Simulation summary

crystal & symmetry & system & functional & remark & binding energy to the step (from its best terrace site to its best step site, positive if it gathers at steps) [eV] & change in the step energy per length (on moving the Si from the terrace to the step) [meV/Å] & log10 of the ratio of its best step site's occupancy to its best terrace site's (dilute Boltzmann estimate at 25 °C) & log10 of the ratio of its best step site's occupancy to its best terrace site's (dilute Boltzmann estimate at 200 °C) & log10 of the ratio of its best step site's occupancy to its best terrace site's (dilute Boltzmann estimate at 400 °C) \\
\hline
Co & #225 & foreign Si atom on the (111) crystal face, unreconstructed, with the B step (close-packed, with a triangular microfacet), on the vicinal (332) surface with terraces 11.3 Å wide, one Si per 7.3 Å of step & PBEsol & the same calculation in r2SCAN+rVV10 missed its lab check & 0.10 & -14 & 1.7 & 1.1 & 0.8 \\